First-principles data

We ran PET-MAD-S 1.6 (machine-learned potential) on Cd4 Cs2 K1 Rb1 Sb4 [C2/m, monoclinic] and found that its shear modulus (Hill average) is 16.50 GPa, its Young's modulus (Hill average) is 39.89 GPa, its highest zone-centre vibration of the computed cell is 161.2 cm⁻¹, its energy of mixing from CsKCd2Sb2 and CsRbCd2Sb2 in the P-3m1 structure is 1.685 meV/atom, its Poisson's ratio (Hill average) is 0.209 and its longitudinal speed of sound in a polycrystal is 3.059 km/s.
When ceria (CeO2) is calculated with HSE06, the energy of formation is -3.69 eV/atom. As measured, it has a formation enthalpy of -1089 kJ/mol, or -3.7608 eV/atom (cerianite, 298.15 K).
We ran HSE06 on the (100) Ag2 Co3 Cu2 surface [I4mm, tetragonal] (6.6 Å film) and found that its work function is 4.13 eV.
We ran PBEsol on Co substituting for Pd (next to 2 Au and 10 Pd) in Pd7Au [Fm-3m] (1 in 28) (remark: doubtful) and found that its substitution energy is 0.15 eV.